DFT results

[r2SCAN molecular dynamics] bare Ge(100), with buckled dimers (p(2×2)), recoil ejection of Ge from the surface, kick along the outward normal to the Ge atom, which has 3 Ge-Ge bonds to the surface and is outermost, 1.28 nm² cell at 0 K, one trajectory after a recoil of 6.674 eV: gain in potential energy (at 13.92 fs) = 0.82 eV, gain in potential energy (at 25.88 fs) = 2.04 eV, gain in potential energy (at 42.75 fs) = 3.37 eV, gain in potential energy (at 63.22 fs) = 4.09 eV, gain in potential energy (at 82.89 fs) = 4.45 eV, gain in potential energy (at 109.53 fs) = 4.77 eV
[r2SCAN molecular dynamics] clean (100) surface of tungsten, one impact of a neutral 25 eV He atom, incident along the normal, on a line that passes 1.46 Å from W at the top and 1.59 Å from W at the top, slab at 0 K, depths below the host's highest atom, negative above it (remark: one trajectory, not a mean): gain in potential energy (at 0.4 fs) = 0.06 eV, gain in potential energy (at 2.3 fs) = 0.22 eV, gain in potential energy (at 4.1 fs) = 0.62 eV, gain in potential energy (at 6.1 fs) = 1.63 eV, gain in potential energy (at 8 fs) = 4.34 eV, gain in potential energy (at 10.2 fs) = 7.32 eV
[r2SCAN molecular dynamics] Si0.5Ge0.5(100)-(2×1), with one H on each dimer atom, then modified (H replaced by F: 3.3 per nm²), recoil ejection of F from the surface, kick along the outward normal to the F atom, which has 1 F-Si bond to the surface and is outermost, 1.22 nm² cell at 0 K, one trajectory after a recoil of 6.813 eV: gain in potential energy (at 6.77 fs) = 1.59 eV, gain in potential energy (at 14.89 fs) = 3.23 eV, gain in potential energy (at 23.89 fs) = 4.32 eV, gain in potential energy (at 35.89 fs) = 5.17 eV, gain in potential energy (at 50.89 fs) = 5.66 eV, gain in potential energy (at 67.39 fs) = 5.63 eV
[r2SCAN molecular dynamics] graphite(0001), one impact of a neutral 5 eV Ar atom, incident at 60° from the normal, on a line that passes 1.74 Å from C at the top and 1.03 Å from C at the top, slab at 0 K, depths below the host's highest atom, negative above it (remark: the total energy wasn't well conserved; one trajectory, not a mean): gain in potential energy (at 88.4 fs) = 0.91 eV, gain in potential energy (at 119.6 fs) = 0.62 eV, gain in potential energy (at 135.2 fs) = 0.68 eV, gain in potential energy (at 150.7 fs) = 0.64 eV, gain in potential energy (at 181.9 fs) = 0.33 eV, gain in potential energy (at 223.5 fs) = 0.15 eV
[r2SCAN molecular dynamics] Si(111), with one H on each top Si atom, then modified (added HCl: 0.9 per nm²), recoil ejection of SiCl from the surface, kick along the outward normal to the group SiCl as a whole, which has 3 Si-Si bonds to the surface and whose Si lies 2.24 Å below the highest atom, 1.15 nm² cell at 0 K, one trajectory after a recoil of 9.623 eV: gain in potential energy (at 124.09 fs) = 7.09 eV
[r2SCAN molecular dynamics] β-Si3N4(0001) with 6.0 Si-H and 6.0 NH per nm², recoil ejection of NH from the surface, kick along the outward normal to the group NH as a whole, which has 2 N-Si bonds to the surface and whose N lies 1.22 Å below the highest atom, 1.50 nm² cell at 0 K, one trajectory after a recoil of 11.21 eV: gain in potential energy (at 4.62 fs) = 2.01 eV, gain in potential energy (at 10.03 fs) = 5.00 eV, gain in potential energy (at 16.78 fs) = 6.39 eV, gain in potential energy (at 24.39 fs) = 7.16 eV, gain in potential energy (at 35.98 fs) = 8.30 eV, gain in potential energy (at 52.7 fs) = 9.42 eV
[r2SCAN molecular dynamics] pristine (100) facet of MgO, one impact of a neutral 35 eV Ar atom, incident along the normal, on a line that passes 1.09 Å from O at the top and 1.11 Å from Mg at the top, slab at 0 K, depths below the host's highest atom, negative above it (remark: the total energy wasn't well conserved; one trajectory, not a mean): gain in potential energy (at 239.3 fs) = 11.80 eV
[r2SCAN molecular dynamics] clean (111) surface of platinum, one impact of a neutral 6.8 eV Xe atom, incident at 45° from the normal, on a line that passes 1.37 Å from Pt at the top and 0.74 Å from Pt at the top, slab at 0 K, depths below the host's highest atom, negative above it (remark: one trajectory, not a mean): gain in potential energy (at 392.7 fs) = 1.09 eV
[r2SCAN molecular dynamics] α-cristobalite SiO2(101) with 4.9 single silanols per nm², then modified (added HCl: 0.6 per nm²), recoil ejection of Cl from the surface, kick along the outward normal to the Cl atom, which has 1 Cl-Si bond to the surface and lies 1.59 Å below the highest atom, 1.63 nm² cell at 0 K, one trajectory after a recoil of 6.793 eV: gain in potential energy (at 8.79 fs) = 1.16 eV, gain in potential energy (at 19.29 fs) = 2.69 eV, gain in potential energy (at 31.29 fs) = 3.73 eV, gain in potential energy (at 44.79 fs) = 4.26 eV, gain in potential energy (at 61.29 fs) = 4.69 eV, gain in potential energy (at 80.79 fs) = 5.30 eV
[r2SCAN molecular dynamics] clean (110) surface of molybdenum, one impact of a neutral 25 eV F atom, incident along the normal, aimed at a point 0.1 Å from the highest Mo atom, on a line that passes 0.10 Å from Mo at the top and 1.47 Å from Mo 2.1 Å below the top, slab at 0 K, depths below the host's highest atom, negative above it (remark: one trajectory, not a mean): gain in potential energy (at 0.5 fs) = -2.26 eV, gain in potential energy (at 4.3 fs) = -3.69 eV, gain in potential energy (at 7.9 fs) = -4.35 eV, gain in potential energy (at 12.8 fs) = 20.87 eV, gain in potential energy (at 19.7 fs) = -3.68 eV, gain in potential energy (at 24.8 fs) = -0.79 eV
[r2SCAN molecular dynamics] clean (111) surface of copper, one impact of a neutral 35 eV Ar atom, incident along the normal, on a line that passes 0.71 Å from Cu at the top and 1.90 Å from Cu at the top, slab at 0 K, depths below the host's highest atom, negative above it (remark: one trajectory, not a mean): gain in potential energy (at 1 fs) = -0.03 eV, gain in potential energy (at 6 fs) = -0.02 eV, gain in potential energy (at 11 fs) = 0.19 eV, gain in potential energy (at 16 fs) = 1.36 eV, gain in potential energy (at 21.3 fs) = 9.42 eV, gain in potential energy (at 25.2 fs) = 18.34 eV
[r2SCAN molecular dynamics] bare monoclinic HfO2(-111), one impact of a neutral 35 eV Ar atom, incident along the normal, aimed at a point 0.1 Å from the highest atom, which is O, on a line that passes 0.10 Å from O at the top and 1.82 Å from Hf 0.9 Å below the top, slab at 0 K, depths below the host's highest atom, negative above it (remark: one trajectory, not a mean): gain in potential energy (at 57.4 fs) = 13.75 eV, gain in potential energy (at 98 fs) = 22.32 eV, gain in potential energy (at 137.3 fs) = 19.10 eV, gain in potential energy (at 171 fs) = 18.01 eV, gain in potential energy (at 205.6 fs) = 15.90 eV, gain in potential energy (at 247.2 fs) = 12.59 eV